Cu<sub>2</sub>GeSe<sub>3</sub> [Cmc2<sub>1</sub>] by r2SCAN → VB1–VB2 splitting 0.01 eV
thallium chromium bromide (TlCrBr<sub>3</sub>) [Pm-3m] by r2SCAN+U+rVV10 → interband part of Im ε(ω) at a photon energy of 3 eV 0.24, interband part of Im ε(ω) at a photon energy of 5 eV 6.1
SrTaON2 [C2/m] by r2SCAN + spin-orbit coupling → r²SCAN energy gap with spin-orbit interaction 2.31 eV
Ca-Ni-Pt-Ga compound Ca<sub>2</sub>NiPt<sub>4</sub>Ga<sub>3</sub> [P-4m2] by r2SCAN → shortest Pt–Ga distance 2.44 Å, shortest Ni–Pt distance 2.52 Å, shortest Ca–Pt distance 3.10 Å
C8H8Ag2N4O5S [P-1] by r2SCAN+rVV10 → effective mass of electrons 7.80 mₑ
NaBa2OsO6 [Fm-3m] by r2SCAN → stiffness coefficient c<sub>11</sub> 162 GPa, stiffness coefficient c<sub>12</sub> 60.3 GPa, stiffness coefficient c<sub>44</sub> 48.5 GPa
Rb2Pa2O5F2 [I4/mmm] by r2SCAN shifted to the HSE06 gap + spin-orbit coupling → n<sub>o</sub>(589 nm) 1.80, n<sub>c</sub>(589 nm) 1.72
Sc-Mg-In compound ScMg<sub>3</sub>In [R3m] by r2SCAN → plasma frequency 4.17 eV, root-mean-square Fermi velocity 4.68 ×10⁵ m/s, ρ·λ 14.0 ×10⁻¹⁶ Ω m², min. plasma freq. 3.88 eV, maximum Drude plasma frequency 4.71 eV, ρλ product along the best axis 10.9 ×10⁻¹⁶ Ω m²
NaLiCoBr4 [I-4] by r2SCAN+U+rVV10 → shortest Co–Br distance 2.43 Å, shortest Li–Br distance 2.51 Å, shortest Na–Br distance 2.84 Å
C<sub>6</sub>H<sub>8</sub>NNaO<sub>5</sub> [Ima2] by r2SCAN+rVV10 → formation energy per atom -0.56 eV/atom
cesium rubidium hydride (Cs<sub>2</sub>RbH<sub>3</sub>) [P-3m1] by r2SCAN+rVV10 → shortest Rb–H distance 3.00 Å, shortest Cs–H distance 3.12 Å
TlMnCr2O8 [C2/m] by r2SCAN+U → cell volume per atom 15.7 Å³ per atom
ScMnCo4 [F-43m] by r2SCAN → DOS at the Fermi level 1.05 per eV per atom
erbium copper sulfide (ErCuS<sub>2</sub>) [Pnma] by r2SCAN → principal component of the electric field gradient at the copper site -3.09 ×10²¹ V/m², copper electric field gradient (EFG) asymmetry parameter 0.08, magnitude of e²qQ/h at the Cu site 16.5 MHz, highest Cu NQR frequency 8.24 MHz
BiNbSe [C2/m] by r2SCAN → occupation n_4p per Se atom 4.4, band center ε_4p − E<sub>F</sub> of occupied Se states -4.11 eV
Ca-In-Sn compound Ca<sub>2</sub>In<sub>5</sub>Sn<sub>5</sub> [P-1] by r2SCAN → average QTAIM charge of Ca 1.37 e, average QTAIM charge of In -0.13 e, average QTAIM charge of Sn -0.42 e
La-Mg-Ag compound La<sub>3</sub>Mg<sub>7</sub>Ag<sub>4</sub> [C2/m] by r2SCAN → reflectivity at 450 nm 59 %, reflectivity at 550 nm 66 %, reflectivity at 633 nm 69 %, reflectivity at 650 nm 69 %
C<sub>7</sub>H<sub>6</sub>CuN<sub>4</sub> [Cmcm] by r2SCAN+rVV10 shifted to the HSE06 gap → refractive index extrapolated to infinite wavelength 1.72, high-frequency dielectric constant ε<sub>∞</sub> 2.98, real refractive index (589 nm) 1.76, long-wavelength birefringence 0.218, Δn(589 nm) 0.245, Abbe number 29
hafnium titanium germanide (Hf<sub>2</sub>Ti<sub>3</sub>Ge<sub>4</sub>) [P2<sub>1</sub>/c] by r2SCAN → average atomic basin volume of hafnium from Bader analysis 15.4 Å³, average atomic basin volume of titanium from Bader analysis 10.9 Å³, average atomic basin volume of germanium from Bader analysis 21.9 Å³
Co14NiPt [Amm2] by r2SCAN → calculated bandgap energy 0.00 eV
CrO<sub>8</sub>S<sub>2</sub>Sn [C2/m] by r2SCAN+U shifted to the HSE06 gap → direct optical absorption onset E<sub>onset</sub> at 1 μm⁻¹ 3.65 eV, calculated absorption onset relative to the band gap 0.48 eV, direct optical absorption onset E<sub>onset</sub> at 10 μm⁻¹ 6.42 eV, α<sub>direct</sub> at λ = 589 nm 0.00 per μm, ideal solar cell efficiency for a 0.5 μm thick absorber with direct absorption only 1.2 %
La-Pd-In compound LaPd<sub>3</sub>In<sub>2</sub> [Pnma] by r2SCAN → formation energy per atom -0.80 eV/atom
calcium lead sulfide (Ca<sub>3</sub>PbS<sub>4</sub>) [Pmmm] by r2SCAN + spin-orbit coupling → energy separation of the spin-split valence bands 0.00 meV, linear spin-splitting coefficient for holes 0.00 eV Å, conduction-band spin splitting Δ<sub>c</sub> 0.00 meV, conduction-band spin-splitting constant α 0.00 eV Å
C<sub>5</sub>H<sub>10</sub>ClN<sub>3</sub> [P2<sub>1</sub>/c] by r2SCAN+rVV10 → occupation n_3p per Cl atom 5.7, occupied Cl 3p band center relative to the valence band maximum -1.23 eV